Computed values

According to GGA-PBE, orthorhombic intermetallic NiAg₇ (Cmmm) has a mass density of 9.965 g/cm3, an avg. NN distance r_NN of 2.847 Å, a lattice parameter along the a axis of 5.777 Å, a b of 8.085 Å, a c of 5.806 Å and an Ag-site bond length averaged over the 12 nearest neighbours of 2.886 Å. According to rev-vdW-DF2, AlB4N4As (Cm) has a mass density of 2.791 g/cm3, an avg. NN distance r_NN of 1.519 Å, a lattice parameter along the a axis of 16.66 Å, a b of 2.670 Å, a c of 5.478 Å and a conventional-cell β of 100.8 °. According to GGA-PBEsol, L12 Cu₃Au (remark: doubtful) has a mass density of 12.62 g/cm3. According to rev-vdW-DF2, CrTaTe4 (P2/m) (spins alternating (010) planes) has a mass density of 7.710 g/cm3 and an avg. NN distance r_NN of 2.727 Å.